* PbGe2S3 [Cmc21]: HSE06 hybrid DFT calculated least direct gap 1.64 eV
* K2NaP [Cmcm, #63]: HSE06 hybrid DFT calculated least direct gap 0.86 eV, density 1.70 g/cm³, energy above competing phases 50 meV/atom
* KGaH2 [Cmcm]: HSE06 hybrid DFT calculated least direct gap 1.80 eV
* KMgSb [F-43m, #216]: HSE06 hybrid DFT calculated least direct gap 1.25 eV